First-principles data

At the PBEsol on HSE06 geometries level, copper in an interstitial position adjacent to sulfur incorporated on the oxygen sublattice in monoclinic HfO₂ (space group P2₁/c, monoclinic) (charge 0, spin 1/2, on the O site with 3 Hf at a mean 2.08 Å, about C1 symmetry, nucleus: O with 1 Cu at 1.98 Å and 3 Hf at 2.10 to 2.18 Å, 1.98 Å from the atom with the most spin) (remark: this charge is never the stable one) shows an isotropic ¹⁷O HFCC of -22.5 MHz, a ¹⁷O dipolar hyperfine coupling T (A∥ = a_iso + 2T) of -9.26 MHz, a CQ(¹⁷O) of -2.10 MHz and a spin density integrated over the atom's Voronoi cell of 0.061 electrons.